compound, case, method, remark, result
amorphous SiO2 on monolayer MoS2, S atom (bonded to 3 Mo at 2.35 to 2.36 Å; 1.0 Å from the defect's centre; 1.6 Å into the monolayer MoS2 from the interface) at an S vacancy (charge 0; 1.5 Å into the monolayer MoS2 from the interface) in a stack, PBEsol ΔSCF on HSE06+D3(BJ) geometries, atoms' shifts narrowly missed their lab check; one small model of the interface; includes a wider rearrangement of the stack; atoms move off their sites, "S 2p core-level shift relative to the same atom in the defect-free structure -0.10 eV; S 2p binding-energy shift excluding final-state screening, vs. the same atom with no defect -0.13 eV; S 2p ΔBE, final-state part (with defect minus without, same atom) 0.03 eV"
baddeleyite-type hafnium(IV) oxide, "defect pair of a Ti-for-Hf substitution and a S-for-O substitution (Ti(Hf)–S(O)), charge +2, on the O site with 3 Hf at 2.04 to 2.14 Å, atom: S with 1 O at 1.68 Å, 1 Ti at 2.33 Å and 5 Hf at 2.71 to 3.33 Å, part of the defect", HSE06 ΔSCF on r²SCAN geometries, "such values missed their lab check, which had only other elements", S 2p XPS chemical shift vs. S on the O site (q = 0) 3.20 eV
zinc-blende gallium monoarsenide, "defect pair of a Zn-for-Ga substitution and a S-for-As substitution (Zn(Ga)–S(As)), charge 0, atom: S with 3 Ga at 2.44 Å and 1 Zn at 2.50 Å, part of the defect", r²SCAN ΔSCF, "such values missed their lab check, which had only other elements; one k-point can split like atoms by about 0.3 eV", S 2p XPS chemical shift vs. S on the As site (q = +1) -0.37 eV; S 2p initial-state CLS vs. S_As (q = +1) -0.44 eV; final-state screening term in ΔEB(S 2p) relative to S_As(q = +1) 0.07 eV
sphalerite (zinc monosulfide), "defect pair of a vacancy on the Zn sublattice and an Al-for-Zn substitution (V(Zn)–Al(Zn)), charge -1, atom: S with 1 Al at 2.21 Å and 2 Zn at 2.31 Å, 2.2 Å from the defect", PBEsol ΔSCF on r²SCAN geometries, "such values missed their lab check, which had only other elements", S 2p core-level shift relative to the perfect crystal -0.67 eV